First-principles data

| compound | space group | case | functional | remark | result | lab value |
|---|---|---|---|---|---|---|
| Zn5MgSeTe5 | P3m1 | - | r²SCAN | - | calculated band gap 1.9 eV | - |
| PbFBr | Cmcm | initial space group P21/m | rVV10 | - | shear modulus (Hill average) 9.40 GPa; Young's modulus (Hill average) 24.79 GPa; energy relative to the Cmcm structure 0.00 meV/atom; Poisson's ratio (Hill average) 0.319 | - |
| LuCu2Si | Cmcm | - | GGA-PBEsol | - | volume 15 Å³ per atom | - |
| Cd2Hg2SSe2Te | Amm2 | - | optB86b-vdW | doubtful: it includes the strain energy of another functional's geometry | formation energy -0.3 eV per atom | - |
| CaBaGeS4 | P2_1/m | under uniaxial strain of -3% in the [100] direction, other dimensions fixed | HSE | - | calculated smallest direct gap 3.798 eV | - |
| C7Br5N | Pc | - | rVV10 | - | mean electron effective mass 1.30 electron masses | - |
| CdTe (cadmium telluride) | R3m | - | r²SCAN | - | shear modulus (Hill average) 13.84 GPa; Young's modulus (Hill average) 37.24 GPa; elastic constant C11 60.05 GPa; elastic constant C12 32.86 GPa; elastic constant C13 26.82 GPa | CdTe (F-43m): shear modulus = 13.9 GPa (polycrystal), Young's modulus = 37.3 GPa |
| Mg2GeO4 (magnesium orthogermanate) | Fd-3m | - | SevenNet-0 (machine-learned potential) | - | shear modulus (Hill average) 88.72 GPa; Young's modulus (Hill average) 224.2 GPa; elastic constant C11 254.9 GPa; elastic constant C12 109.7 GPa; elastic constant C44 101.4 GPa; Poisson's ratio (Hill average) 0.264 | shear modulus = 110 GPa (spinel, single crystal, 298 K), C11 = 300 GPa (spinel, single crystal, 298 K), C12 = 118 GPa (spinel, single crystal, 298 K), C44 = 126 GPa (spinel, single crystal, 298 K) |
| RbIF6 | R-3m | - | HSEsol | - | calculated band gap 5.1 eV | - |
| CdZnSi2As4 | I-4 | - | PBEsol+D3(BJ) | doubtful: it includes the strain energy of another functional's geometry | formation energy -0.1 eV per atom | - |
| BaYbCu2Se2F2 | P4mm | on the lattice of BaEuCu2Se2F2 | GGA-PBEsol | - | median energy of the optical transitions 4.882 eV | - |
| CuAlCo2 | P4mm | - | GGA-PBEsol | - | lowest optical phonon at the zone centre (negative if imaginary) 172.2 cm⁻¹ | - |
| Li2AgAsSeS3 | Cm | - | GGA-PBEsol | - | formation energy -0.5 eV per atom | - |
| MgHg3S2Se2 | Cmm2 | - | r²SCAN | - | mean electron effective mass 0.06 electron masses | - |
| ScF3 (scandium fluoride) | P6_3/mmc | in the YF3 lattice | r²SCAN | doubtful | mean electron effective mass 4.42 electron masses | - |
| AlIn4Mg4 | Cm | - | r²SCAN | - | density 4.800 g/cm³; mean distance to the nearest neighbour 3.076 Å; lattice constant a 13.66 Å; lattice constant b 4.323 Å; lattice constant c 9.447 Å; β of the conventional cell 133.6 ° | - |